According to r²SCAN, substitutional Pt on the W site at the maximum of the generalized stacking fault energy (GSFE) curve for 1/2[1-11] slip on the (110) plane in W (tungsten) [Im-3m, No. 229] has a QTAIM charge of Pt in the site adjacent to the fault plane of -1.28 e, a d_NN(Pt), site closest to fault plane of 2.712 Å, a Bader charge on Pt in the bulk-like region far from the fault of -1.28 e, a nearest-neighbor distance of Pt far from the fault of 2.78 Å and a relaxation volume Ω_rel in the bulk-like region distant from the fault of -0.2 Å³. According to transition-state theory on optB88-vdW//r2SCAN+rVV10, the reaction MoCl5 → MoCl5* (between the inhibitors) at a full inhibitor layer of 1-octanethiol (bound by OctSH → C8H17S* + ½ H2; 5.9 per nm²), less one molecule per cell, on bare Mo(110) (1.54 nm² cell, gas at 10 Pa) (remark: not checked against measurements; each molecule is taken to wait as the bound ion; from a constrained structure, not a true saddle; its electronic state is in doubt; the inhibitors move aside, over an unknown barrier; the reference layer relaxed to a lower form; the top may be a constrained point on the way into the layer; with estimated vibrations) has a log10 of the backward rate constant (s⁻¹) at 400 °C of -14.2. According to HSE06-D3//r2SCAN+rVV10, HCl adsorbed on hydroxylated α-Al2O3(0001), with 5.1 terminal OH and 5.1 bridging OH per nm² (coverage 0.73 per nm², reacted: split into Cl (unbound) and H (on O), 1 Cl-H bond opened) (remark: not checked against measurements; other products may be lower) has a reactive adsorption energy from the gas (negative if exothermic) of -1.21 eV. At the r2SCAN+rVV10 level, the band of the Si-N stretch of NH2 bonded to Si (mixed with the motion of the slab's own bonds; antisymmetric Si-N stretch of NH bonded to two Si; 3 modes per cell) on Si2N2O (amorphous surface, NH2: 1.7 nm⁻², OH: 3.4 nm⁻², NH: 3.4 nm⁻²) (1.2 nm² surface cell) (remark: such values missed their lab check in r2SCAN+rVV10; one small patch, and a learned potential made the glass) shows an ω_harm (lowest mode of the band) of 875 cm⁻¹, a position of the band's highest-lying mode in the harmonic approximation of 909 cm⁻¹, a harmonic vibrational wavenumber for light polarised along the surface normal of 900 cm⁻¹ and a harmonic wavenumber for an electric field parallel to the surface of 879 cm⁻¹. At the scalar-relativistic MP2 level, the isolated neutral H–Ir diatomic system (lowest electronic state found, unrestricted calculation) (remark: unlike r2SCAN's) shows a twice the total spin projection (2S_z) at 0.6 Å of 2, a twice the total spin projection (2S_z) at 0.7 Å of 2 and a twice the total spin projection (2S_z) at 0.8 Å of 2. According to ωB97X-D3(BJ), gaseous In(allyl)Me⁻ (singlet, anion of: (allyl)(methyl)indium) (remark: a structure keeps a stray imaginary mode) has an In Hirshfeld charge of -0.03 e, a net charge on the allyl group from Hirshfeld population analysis of -0.57 e and a net Hirshfeld charge on the Me ligand of -0.40 e. According to binary-encounter-Bethe (BEB) theory on Hartree-Fock orbitals with an ωB97M-V threshold, gaseous Rh(SiH3)(CO)3 (name: tricarbonyl(silyl)rhodium) (remark: not checked against measurements; Hartree-Fock's electronic state may differ from DFT's) has a maximum total electron-impact ionization cross section of 16.7 Å² and an electron impact energy at maximum σ_ion of 84 eV. At the GGA-PBEsol level, Al-doped polar orthorhombic Hf0.5Zr0.5O2 (Pca2₁) with Al on 6.25% of cation sites and charge-compensating vacancies on 1.56% of O sites ((001) thin film under +1% epitaxial strain, equal biaxial, one Hf15Zr15Al2O63 SQS supercell, single-domain, Cartesian 1 along the longest lattice vector of the polar cell, 3 along +P with fluorite as the zero of polarization) (remark: not checked against measurements) shows an elastic constant C11 of 278 GPa, an elastic constant C22 of 361 GPa, an elastic constant C33 of 366 GPa, an elastic constant C23 of 122 GPa, an elastic constant C13 of 89 GPa and an elastic constant C12 of 101 GPa. At the rev-vdW-DF2//r2SCAN+rVV10 level, the reaction SiHCl3(g) → SiHCl2* + Cl* (dissociative adsorption; SiHCl2 goes to the P atom and Cl to the Si atom) at the two atoms of one dimer (bare Si and bare P) on Si(001)-(2×1) with all other surface sites capped by H (2.36 nm² supercell) (remark: r2SCAN+rVV10 missed its lab check on barriers; the saddle covers only part of the step) shows an E_a from the adsorbed state of 0.54 eV, a transition-state energy relative to the separated reactants of 0.17 eV, an activation energy for the back reaction of 0.90 eV and an overall activation energy, largest rise from any state to a later one of 0.54 eV. According to CCSD(T)//ωB97X-D3(BJ), the gas-phase dissociative electron attachment e⁻ + CrO2H2 → CrO2H + H⁻ (remark: not checked against measurements; some of this molecule's thresholds have a large triples correction) has a 0 K thermochemical threshold energy of 1.69 eV. According to ωB97M-V/C-PCM//B3LYP-D4, the transformation of H3PO4 plus In(OH)2(NH2)(H2O) into NH3 plus P(O)(OH)2(OIn(OH)2(H2O)) under aqueous conditions (1 M undissociated species in pure water, implicit solvent only) (remark: checked against only a few measurements) has a ΔG at 25 °C of -1.9 kJ mol⁻¹. According to HSE06-D3//r2SCAN+rVV10, AsH3 adsorbed on fluorinated monoclinic HfO2(-111), with 18.3 F per nm² (coverage 0.76 per nm², intact) (remark: not checked against measurements; the surface is metastable, as it has a lower form; a bond of the surface opens) has a ΔE_ads (negative means binding) of -0.68 eV. At the r²SCAN level, the 24 Zn atoms in amorphous InGaZnO4 (cooled at 3 K/ps) (defect-free, quenched sample 8) (remark: such values missed their lab check; a learned potential made the glass) shows a ⁶⁷Zn C_Q magnitude averaged over all sites of 21.1 MHz, a magnitude of the ⁶⁷Zn quadrupole coupling constant C_Q averaged over the 16 atoms with 4 O nearest neighbors of 22.5 MHz and a magnitude of the ⁶⁷Zn quadrupole coupling constant C_Q averaged over the 7 atoms with 5 O nearest neighbors of 19.3 MHz. According to GGA-PBEsol, a substrate-free layer, 1.18 nm thick, parallel to the (100) plane of Pt (platinum) [Fm-3m, No. 225] (6 atomic layers thick, [011] transport at 300 K, states projected onto atom-centered spheres) has a ballistic conductance projected onto layer 1 from the top, normalized to the total of 15.9 %, a ballistic conductance projected onto layer 2 from the top, normalized to the total of 17.2 % and a ballistic conductance projected onto layer 3 from the top, normalized to the total of 16.9 %. At the RPBE//rev-vdW-DF2 level, the reaction SiBrCl* → SiCl* + Br* on Si-terminated NbSi2(10-12) (remark: not checked against measurements) shows a reaction energy for separately adsorbed reactants and products of -0.92 eV. According to r2SCAN+rVV10 on rev-vdW-DF2 geometries, an ordered monolayer of the thiol C11H24S (R-SH → RS* + ½ H2, R = undecyl) on (111) face of bare copper (5.21 × 10¹⁴ molecules/cm², 2 per cell) (remark: this kind of calculation missed its lab check; without the metal adatoms that real thiolates bind; such changes were mostly too negative) has a WF shift vs. uncoated substrate of -1.50 eV.